First-principles data

crystal; space group; case; expt.; method; remark; result
trigonal Ta₃MoN₂; P3m1, No. 156; C replacing N (C_N) (next to 6 Ta), 1 in 8; -; r²SCAN; -; "a 3.083 angstrom; lattice parameter c 9.586 angstrom; mean dopant–neighbour distance over the 6 closest atoms 2.162 angstrom; change in cell volume per atom 0.499 %"
Ba2Au4Ga3Sb; P-4m2; As substituting for Sb, 1 in 4; -; r²SCAN; -; "a 4.777 angstrom; lattice parameter c 10.38 angstrom; mean dopant–neighbour distance over the 4 closest atoms 2.732 angstrom; change in cell volume per atom -0.791 %"
hexagonal BaSr₂Ag₆; P6/mmm, No. 191; Li replacing Ag (Li_Ag), 1 in 18; -; r²SCAN; -; "a 8.279 angstrom; lattice parameter c 4.215 angstrom; mean dopant–neighbour distance over the 3 closest atoms 2.689 angstrom; change in cell volume per atom 0.302 %"
melilite-type Sr₂CuSi₂O₇; -; La replacing Sr (La_Sr), 1 in 8; -; r²SCAN; -; "a 8.117 angstrom; lattice parameter c 5.059 angstrom; mean dopant–neighbour distance over the 8 closest atoms 2.580 angstrom; change in cell volume per atom 0.019 %"
LaYRu2Si2; P4mm; Gd substituting for Y, 1 in 4; -; PBEsol; -; "a 4.187 angstrom; lattice parameter c 6.790 angstrom; mean dopant–neighbour distance over the 10 closest atoms 3.095 angstrom; change in cell volume per atom 0.182 %"
monoclinic CuIn₄; C2/m, No. 12; -; -; r²SCAN; -; "a 8.892 angstrom; unit cell dimension b 8.892 angstrom; lattice parameter c 5.874 angstrom"
stannite Cu₂ZnSnS₄; -; Ge replacing Zn (Ge_Zn), 1 in 4; -; HSE06; -; "a 5.497 angstrom; lattice parameter c 10.93 angstrom; mean dopant–neighbour distance over the 4 closest atoms 2.580 angstrom; change in cell volume per atom 2.224 %"
tetragonal ScPt₅As; P4/mmm, No. 123; -; -; r²SCAN; -; "a 4.010 angstrom; lattice parameter c 7.056 angstrom; D_calc 16.03 g/cm³; mean distance to the closest neighbouring atom 2.615 angstrom; average distance between As and its 8 nearest neighbours 2.535 angstrom"
GeO2; Pnma; -; GeO2 (amorphous): density 3.64 g/cm³; HSE06; -; "a 5.151 angstrom; unit cell dimension b 3.738 angstrom; lattice parameter c 8.010 angstrom; D_calc 4.506 g/cm³; mean distance to the closest neighbouring atom 1.767 angstrom; minimum interatomic distance 1.736 angstrom"
AgSbTe2; I41/amd; Ge substituting for Sb, 1 in 8; -; r²SCAN; doubtful: the k-mesh, or the interpolation on it, may be too coarse; "a 8.611 angstrom; lattice parameter c 12.09 angstrom"
orthorhombic Ti₃Rh; Cmcm, No. 63; Nb replacing Ti (Nb_Ti) (site 1 of 2), 1 in 24; -; r²SCAN; -; "a 6.393 angstrom; unit cell dimension b 8.881 angstrom; lattice parameter c 4.409 angstrom; mean dopant–neighbour distance over the 14 closest atoms 2.912 angstrom; change in cell volume per atom 0.224 %"
monoclinic Mg₃Ni₄P₄; C2/m, No. 12; -; -; r²SCAN; -; "a 7.339 angstrom; unit cell dimension b 12.21 angstrom; lattice parameter c 3.759 angstrom"